Ni diffusion by exchange with a vacancy in cubic Al [Fm$\bar{3}$m, #225] (substituting for Al, as a complex with a vacant Al site) was studied in DFT (r2SCAN) (remark: this method missed its lab check on differences between solutes), where its Q with thermal equilibrium vacancies equals 1.75 eV and its Q at fixed vacancy concentration equals 1.02 eV.
Os diffusion by exchange with a vacancy in cubic ruthenium silicide (RuSi) [Pm$\bar{3}$m, #221] (Ru-substitutional, in a pair with V_Ru, rich limits at Δμ$_i$ = 0 or zero vacancy formation energy, whichever is reached first, without other compounds) was studied in PBEsol on r²SCAN geometries (remark: the same calculation in r2SCAN missed its lab check; sensitive to the numerical settings; diffusion in real samples may be far faster), where its diffusion activation energy at the equilibrium vacancy concentration under Ru-rich conditions equals 6.06 eV and its diffusion activation energy at the equilibrium vacancy concentration under Si-rich conditions equals 5.14 eV.
Pt migration by the vacancy mechanism in ZrC [Fm-3m] (on Zr's site, paired with a vacancy of Zr, rich limits set by the pure elements or spontaneous vacancies, ignoring other compounds) was studied in PBEsol on r²SCAN geometries (remark: the same calculation in r2SCAN missed its lab check; a lower path may be missing; diffusion in real samples may be far faster), where its diffusion activation energy at the equilibrium vacancy concentration under Zr-rich conditions equals 10.49 eV and its diffusion activation energy at the equilibrium vacancy concentration under C-rich conditions equals 9.52 eV.
Within DFT (r2SCAN), Mn diffusion by exchange with a vacancy in hexagonal Hf [P6$_3$/mmc, #194] (substituting for Hf, as a complex with a vacant Hf site) (remark: this method missed its lab check on differences between solutes) is found to have a Q with thermal equilibrium vacancies of 3.53 eV and a Q at fixed vacancy concentration of 1.01 eV.
Al diffusion by exchange with a vacancy in cubic nickel silicide (Ni$_3$Si) [Pm$\bar{3}$m, #221] (Ni-substitutional, in a pair with V_Ni, rich limits at Δμ$_i$ = 0 or zero vacancy formation energy, whichever is reached first, without other compounds) was studied in PBEsol on r²SCAN geometries (remark: the same calculation in r2SCAN missed its lab check; an upper bound; diffusion in real samples may be far faster), where its diffusion activation energy at the equilibrium vacancy concentration under Ni-rich conditions equals 2.68 eV and its diffusion activation energy at the equilibrium vacancy concentration under Si-rich conditions equals 1.97 eV.
Within PBEsol on r²SCAN geometries, Ta migration by the vacancy mechanism in Ru2Al3 [I4/mmm] (on Al's site, paired with a vacancy of Al, rich limits set by the pure elements or spontaneous vacancies, ignoring other compounds) (remark: the same calculation in r2SCAN missed its lab check; a lower, disordered structure isn't counted; diffusion in real samples may be far faster) is found to have a diffusion activation energy at the equilibrium vacancy concentration under Ru-rich conditions of 3.37 eV and a diffusion activation energy at the equilibrium vacancy concentration under Al-rich conditions of 4.49 eV.
Cd diffusion by exchange with a vacancy in trigonal tantalum nitride (Ta$_2$N) [P$\bar{3}$1m, #162] (Ta-substitutional, in a pair with V_Ta, rich limits at Δμ$_i$ = 0 or zero vacancy formation energy, whichever is reached first, without other compounds) was studied in optB86b-vdW on r²SCAN geometries (remark: the same calculation in r2SCAN missed its lab check; diffusion in real samples may be far faster), where its diffusion activation energy at the equilibrium vacancy concentration under Ta-rich conditions equals 6.08 eV and its diffusion activation energy at the equilibrium vacancy concentration under N-rich conditions equals 4.53 eV.
Within PBEsol on r²SCAN geometries, W diffusion by exchange with a vacancy in cubic hafnium carbide (HfC) [Fm$\bar{3}$m, #225] (Hf-substitutional, in a pair with V_Hf, rich limits at Δμ$_i$ = 0 or zero vacancy formation energy, whichever is reached first, without other compounds) (remark: the same calculation in r2SCAN missed its lab check; a lower path may be missing; diffusion in real samples may be far faster) is found to have a diffusion activation energy at the equilibrium vacancy concentration under Hf-rich conditions of 13.73 eV and a diffusion activation energy at the equilibrium vacancy concentration under C-rich conditions of 12.52 eV.